Simulation summary

As2Sb2Te2Se in P21/m was studied in PET-MAD-S 1.6 (machine-learned potential) (remark: doubtful: it includes the strain energy of another functional's geometry), where its energy of mixing from As2Sb2Te3 and As2Sb2Se3 in the R-3m structure equals 12.80 meV/atom.